DFT results

SrCo2GeN (Cmcm), neutral Co-on-Ge antisite, 30-atom cell by HSEsol (remark: doubtful: the cells may be in different spin or electronic states, so their differences needn't come from the stated change) → total spin magnetic moment of the cell 23.01 μ_B, largest single-site spin moment (m_max) 2.191 μ_B
Ag2CrGaO4 (C2/m), neutral Ag vacancy, 32-atom cell by GAM (remark: doubtful) → total spin magnetic moment of the cell 0.175 μ_B, largest single-site spin moment (m_max) 2.838 μ_B
rhombohedral C2 Cr1 O6 Rb1 (R-3), C_{i}^{×} center, supercell size: 40 atoms by LDA+U → total spin magnetic moment of the cell 12 μ_B, largest single-site spin moment (m_max) 2.926 μ_B
orthorhombic Cs1 Li4 Rb1 Sb2 (Pmm2), V_{Sb}^{×} center (site 2 of 2), supercell size: 32 atoms by r2SCAN+D3(BJ)-ATM (remark: doubtful: the moment doesn't fit the electron count, so bands are partly filled on this k-mesh) → total spin magnetic moment of the cell 0.750 μ_B, largest single-site spin moment (m_max) 0.043 μ_B
monoclinic Mg1 Pb2 Sn1 Te4 (P2/m), Al_{Pb} center (site 1 of 2), 1/8 substitution by GGA-PBEsol (remark: doubtful) → total spin magnetic moment of the cell 0.291 μ_B, largest single-site spin moment (m_max) 0.062 μ_B
tetragonal Li4 Np1 O5 (I4/m), H_{i}^{×} center, supercell size: 30 atoms by GGA-PBEsol → total spin magnetic moment of the cell 4 μ_B, largest single-site spin moment (m_max) 1.393 μ_B
orthorhombic MgSiN2 (Pna21), Mo substituting for Mg, 1 in 8 by mTASK → total spin magnetic moment of the cell 2.002 μ_B, largest single-site spin moment (m_max) 1.627 μ_B
trigonal mercury dibromide (P-3m1), Cu_{i}^{×} center, supercell size: 27 atoms by rev-vdW-DF2 (remark: doubtful: the moment doesn't fit the electron count, so bands are partly filled on this k-mesh) → total spin magnetic moment of the cell 0.749 μ_B, largest single-site spin moment (m_max) 0.194 μ_B